* monoclinic Na$_{2}$BiCu$_{4}$O$_{8}$ (P2/c): DFT-r2SCAN average volume per atom 12.7 Å³/atom
* rock-salt cerium nitride, spin-unpolarized: DFT-r2SCAN shear modulus of elasticity 81.8 GPa, tensile modulus 210 GPa